Simulation summary

r²SCAN gives Pd₂P₂O₇ in P3̄1m a density of 4.37 g/cm³, an energy above competing phases of 111 meV/atom and a cohesive energy of 4.70 eV/atom.
r2SCAN+rVV10 predicts that Ag₂MnO₂ in R3̄m has a density of 7.75 g/cm³, an energy above competing phases of 64 meV/atom, a cohesive energy of 4.28 eV/atom and a states at Fermi level of 0.33 per eV per atom.
GGA-PBEsol predicts that BaAg₂SnSe₄ in I222 has a density of 6.01 g/cm³ and a states at Fermi level of 0.01 per eV per atom. As measured, it has a density of 5.941 g/cm³ (orthorhombic, calculated from X-ray cell).
r2SCAN+U predicts that Ba₂MnTcO₆ in Fm3̄m has a density of 6.40 g/cm³ and a states at Fermi level of 0.368 per eV per atom.
r²SCAN predicts that LaTiSbO6 in P312 has a density of 5.48 g/cm³ and a cohesive energy of 5.98 eV/atom.
GGA-PBE predicts that La6WO12 in R-3 has a density of 6.51 g/cm³, an energy above competing phases of -9 meV/atom and a cohesive energy of 7.00 eV/atom.
r²SCAN predicts that KRu3O6 in P-1 has a density of 5.04 g/cm³ and a cohesive energy of 4.92 eV/atom.
r²SCAN gives Li2AuF6 in P42/mnm a density of 5.20 g/cm³ and a cohesive energy of 3.34 eV/atom.
r²SCAN predicts that Mg₂Ni₃Ge in R3̄m has a density of 6.12 g/cm³, an energy above competing phases of -57 meV/atom, a cohesive energy of 3.90 eV/atom and a states at Fermi level of 0.38 per eV per atom.
r²SCAN gives KAuO₂ in Pmmm a density of 7.01 g/cm³, an energy above competing phases of -115 meV/atom and a cohesive energy of 3.37 eV/atom. As measured, it has a density of 7.06 g/cm³ (X-ray powder diffraction).
GGA-PBE predicts that CaPtIn in Pnma has a density of 8.44 g/cm³, a cohesive energy of 4.08 eV/atom and a states at Fermi level of 0.46 per eV per atom.
r²SCAN gives ThRhGe in Pnma a density of 11.08 g/cm³, an energy above competing phases of 43 meV/atom, a cohesive energy of 6.02 eV/atom and a states at Fermi level of 0.64 per eV per atom.